At the rev-vdW-DF2 level, monoclinic Sn4SSe3 (#6) shows a mean distance from the Sn site to its 3 nearest neighbours of 2.780 Å. At the rev-vdW-DF2 level, monoclinic Sn4S2SeTe (#6) shows a mean distance from the Sn site to its 3 nearest neighbours of 2.791 Å.